Simulation summary

PBEsol + SOC + Landauer transport predicts that the Σ59 (7-13)[11-2] symmetric tilt grain boundary in fcc Au (remark: the same calculation in r2SCAN missed its lab check; a lower structure may exist) has a Sharvin-corrected specific resistance of 0.289 fΩ m², a mean probability of electron backscattering at the interface of 20.4 % and a Landauer conductance per unit area of 0.7070 ×10¹⁵ S/m². ωB97M-V/SMD//B3LYP-D4 gives the breaking of the silicon–silicon bond in SiH₂(OH)-SiH₃ (a molecular model of silicon) by the F⁻ anion with the NH₄⁺ cation in water (3 further explicit waters, etchant at 1 mol/L, its parts already together, associative path) (remark: this method missed its lab check) an electronic energy of the post-reaction complex with respect to the separated reactants of -126.8 kJ/mol. DD-PBE0 on HSE06 geometries predicts that the N_O–Y_Zr pair in monoclinic zirconium dioxide (charge +3, spin 1/2, on the O site with 3 Zr at a mean 2.09 Å, about C1 symmetry, nucleus: N with 2 O at 1.34 to 1.36 Å and 2 Zr at 2.42 to 2.62 Å, part of the defect and with the most spin) has a ¹⁴N Fermi contact hyperfine constant of 37.9 MHz, a dipolar hyperfine coupling T of ¹⁴N (A∥ = A_iso + 2T) of 39.5 MHz, a ¹⁴N quadrupole coupling constant e²qQ/h of 4.94 MHz and an atomic spin population (Voronoi partitioning) of 0.636 electrons. r2SCAN+rVV10 predicts that Mg and Hf co-doped wurtzite AlN (16.7% and 16.7% of cation sites, respectively) ((0001) film at +1% biaxial strain, one quasi-random Al32Mg8Hf8N48 cell, lowest unconstrained path found for polarization reversal in 48 formula units) has a transition-state volume per cation of 23.04 Å^3, a c/a at the transition state of 1.525 and a calculated VBM–CBM gap (at the transition state) of 2.50 eV. r2SCAN molecular dynamics gives the Te primary knock-on atom (PKA) in antimony(III) telluride (Sb₂Te₃) (tetradymite structure, bonded to 6 Sb, 140-atom cell at 0 K, at r2SCAN+rVV10's lattice, kicked about 3° off [10-10], 36° from pointing at a bonded neighbour, on a line that passes 1.9 Å from the Sb atom 2.6 Å ahead, one trajectory after a recoil of 10.9 eV) a distance between the recoiling atom and its original site 883.09 fs into the recoil of 0.16 angstrom. harmonic transition-state theory on r2SCAN+rVV10//rev-vdW-DF2 gives SiH₂I₂* dissociation to SiH₂I* + I* on the (111) face of Si-terminated CoSi₂ carrying 3.6 CO per nm² (1.12 nm² cell) (remark: the same calculation in rev-vdW-DF2 missed its lab check on clean surfaces' barriers) a log10 of the rate constant of the forward reaction in s⁻¹ at 200 °C of 7.9, a log10 of the rate constant of the forward reaction in s⁻¹ at 300 °C of 8.6, a log10 of the rate constant of the forward reaction in s⁻¹ at 400 °C of 9.1 and a log10(k_rev/s⁻¹) at 300 °C, per site at unit coverages of -0.2. HSE06 on r2SCAN geometries gives an O atom (bonded to 2 Ga and 2 Zn; 2.57 Å from the defect) at an O vacancy holding one H (charge -1; as H on metal; the missing O was bonded to 1 Ga and 2 Zn; nearest metals Zn at 1.5 Å, Ga at 1.6 Å, Zn at 1.9 Å, Ga at 3.2 Å and Zn at 3.2 Å) in a-GaZnO (Ga:Zn = 1:2) (remark: such values missed their lab check; a learned potential made the glass; metals trap two of the electrons, and in HSE06 such forms are almost never as stable as charge +1) a ¹⁷O quadrupole coupling constant (C_Q) of 2.90 MHz. rev-vdW-DF2//r2SCAN+rVV10 predicts that the reaction O-Ni(acac)* + NH3 → O-Ni(NH2)* + Hacac (co-reactant's ligand exchange; following O-H* + Ni(acac)2 → O-Ni(acac)* + Hacac; the grafted Ni is bonded to one O and one OH of the surface) on α-cristobalite SiO₂(101) terminated by 4.9 non-geminal single silanol groups per nm² (1.63 nm² cell) (remark: not checked against measurements) has a pre-reaction adsorption energy, negative when bound of -1.61 eV and a reaction energy at the most stable site found, from separated reactants to separated products of 1.06 eV. optB88-vdW//rev-vdW-DF2 predicts that the reaction Al(C₂H₅)₂* + RuCl₂(CO)₃* → Al(C₂H₅)₂Cl* + RuCl(CO)₃* on the Al/Ru-terminated RuAl(110) surface (remark: the same calculation in rev-vdW-DF2 missed its lab check; a much lower path may exist; only an estimate, as no saddle converged) has an E_act vs. separately adsorbed reactants of 1.13 eV. HSE06 hybrid DFT predicts that substitutional vanadium on the silicon site neighboring a vacant carbon site in 4H-silicon carbide (4H polytype, charge 0, spin 1/2, on the hexagonal site of C and the hexagonal site of Si, about Cs symmetry, nucleus: V with 3 C at 2.05 Å, part of the defect and with the most spin) (remark: transition-metal guests' couplings missed their lab check; the orbital term is left out, and may be large) has an isotropic hyperfine constant a_iso of vanadium-51 of -77.9 MHz and a dipolar ⁵¹V hyperfine coupling T (A∥ = a_iso + 2T) of -39.3 MHz. DFT-LDA predicts that zinc blende Al0.67Sc0.33N with P on 4.17% of the anion sites (stress-free, one quasi-random Al32Sc16P2N46 cell) (remark: not checked against measurements) has a ΔE vs. wurtzite (B4) of 103.7 meV per formula unit. r2SCAN meta-GGA gives the point defect Ag_Mg in MgZn₃Se₄ [P-43m] (an ordered alloy) a QTAIM charge of the Ag atom with the defect in the -1 charge state of 0.29 e.